rigid-ion Morse (force field) predicts that Ba$_2$TiSnO$_6$ (P4/mmm, tetragonal) (+1.6% isotropic strain within the (001) plane) has a V/N of 13.7 A^3/atom.
r2SCAN+D3(BJ) predicts that ordered NbS$_{1.25}$Se$_{0.75}$ (P3m1, trigonal) (+2% isotropic strain within the (0001) plane) has an a of 3.444 Å, a c-axis lattice parameter of 24.70 Å, a D$_{calc}$ of 5.031 g/cm³, an average nearest-neighbour interatomic distance of 2.529 Å, a min. Nb–1NN distance of 2.479 Å and a longest Nb bond length in the first coordination shell of 2.614 Å.
LDA predicts that RuSbBr$_6$ (P$\bar{3}$1m, trigonal) (with the lattice vectors of RuIrBr$_6$) (remark: doubtful: the smearing may have much effect on the result) has a DOS near E$_F$ (about ±0.2 eV) of 0.871 states/eV per atom and a highest spin magnetic moment among all atomic sites of 0.000 Bohr magnetons.
AM05 predicts that Ga$_6$AlP$_3$As$_4$ (R3m, rhombohedral) (remark: doubtful: it includes the strain energy of another functional's geometry) has a formation energy from the elements of -0.37 eV atom⁻¹.
LAK gives MnWSb$_2$ (P$\bar{3}$m1, trigonal) (pressure: 1.5 GPa) a highest spin magnetic moment among all atomic sites of 3.710 Bohr magnetons.
MACE-MPA-0 (machine-learned potential) gives TiCoAgAl (P4mm) (-1.2% biaxial strain in the (001) plane) (remark: without LO-TO splitting) a top zone-centre optical mode of 291 1/cm.
PBEsol predicts that a sheet of GeSb$_2$Se$_2$Te$_2$ (uniaxial Δa/a$_0$ = +1.5%, with a the shortest lattice vector) has an average nearest-neighbour interatomic distance of 2.831 Å, a thickness t measured between outermost atomic centres of 10.68 Å, a min. Se–1NN distance of 2.617 Å, a longest Se bond length in the first coordination shell of 2.794 Å and an in-plane lateral strain of -0.424 %.
PBEsol gives BFN (P4/mmm, tetragonal) (-1.5% isotropic strain within the (001) plane) (remark: not the ground state) a V/N of 12.9 A^3/atom.